Simulation summary

Calculations on Hf impurity at the (11-22) symmetric tilt boundary with [1-100] tilt axis in hexagonal close-packed Ru (most energetically favourable site, 1 impurity atom per 0.95 nm²) with DFT-r2SCAN yield a shortest Hf-Ru distance from the solute of 2.69 Å, a q_Bader of the Hf solute of 1.64 e and a Voronoi volume of the Hf solute of 15.2 Å³.